First-principles data

1. scandium aluminate (ScAlO3) [R3c]: SevenNet-l3i5 (machine-learned potential) G_Hill 95.96 GPa, Young's modulus (Voigt–Reuss–Hill average) 245.4 GPa, elastic modulus C11 356.6 GPa, elastic modulus C12 164.0 GPa, elastic modulus C13 102.9 GPa, elastic modulus C33 254.6 GPa; vs lab value: ScAlO3 (perovskite, Pnma): shear modulus = 140 GPa (isotropic aggregate value)
2. NiCo2Te4 [Fd-3m]: PET-OMat-S (machine-learned potential) G_Hill 31.08 GPa, Young's modulus (Voigt–Reuss–Hill average) 83.22 GPa, elastic modulus C11 135.7 GPa, elastic modulus C12 61.17 GPa, elastic modulus C44 27.53 GPa, Poisson's ratio (Voigt–Reuss–Hill average) 0.339
3. Fe2CoPdB2 [Cm]: SevenNet-0 (machine-learned potential) G_Hill 65.64 GPa, Young's modulus (Voigt–Reuss–Hill average) 179.3 GPa
4. K3Rb3Bi2 [P-6m2]: MACE-MPA-0 (machine-learned potential) G_Hill 3.49 GPa, Young's modulus (Voigt–Reuss–Hill average) 9.38 GPa, elastic modulus C11 15.03 GPa, elastic modulus C12 10.99 GPa, elastic modulus C13 4.43 GPa, elastic modulus C33 21.16 GPa
5. distrontium silicide (Sr2Si) [Fm-3m], on the lattice of Ca2Si: BLYP+D3(BJ) G_Hill 13.73 GPa, Young's modulus (Voigt–Reuss–Hill average) 38.46 GPa, elastic modulus C11 95.18 GPa, elastic modulus C12 48.57 GPa, elastic modulus C44 9.50 GPa
6. Sr3Zr2SnO9 [P4/mmm]: SevenNet-l3i5 (machine-learned potential) G_Hill 86.40 GPa, Young's modulus (Voigt–Reuss–Hill average) 217.5 GPa, elastic modulus C11 303.5 GPa, elastic modulus C12 72.52 GPa, elastic modulus C13 74.13 GPa, elastic modulus C33 303.7 GPa
7. diamond-cubic germanium [Fd-3m]: PET-MAD-S 1.6 (machine-learned potential) G_Hill 35.94 GPa, Young's modulus (Voigt–Reuss–Hill average) 89.88 GPa, elastic modulus C11 95.33 GPa, elastic modulus C12 42.36 GPa, elastic modulus C44 44.09 GPa, Poisson's ratio (Voigt–Reuss–Hill average) 0.250; vs lab value: shear modulus = 54.8 GPa, Young's modulus = 138 GPa, C11 = 129.2 GPa (single crystal, 293 K, ultrasonic), C12 = 48 GPa (cubic, single crystal, 298 K), C44 = 67.3 GPa (diamond structure, elastic wave velocity), Poisson's ratio = 0.27 (diamond, 300 K)
8. Ru2Ni [P-3m1]: PET-OMat-S (machine-learned potential) G_Hill 127.3 GPa, Young's modulus (Voigt–Reuss–Hill average) 325.9 GPa, elastic modulus C11 461.8 GPa, elastic modulus C12 176.3 GPa, elastic modulus C13 119.8 GPa, elastic modulus C33 469.2 GPa